Computed values

revTPSS gives rhombohedral Na7Pt4Sb (#146) a near-Fermi-level density of states (DOS, window half-width ≈ 0.4 eV) of 0.326 states/eV per atom.

DFT (PBE) gives rhombohedral AlGa4P5 (#160) a volume of 20.9 Å^3/atom.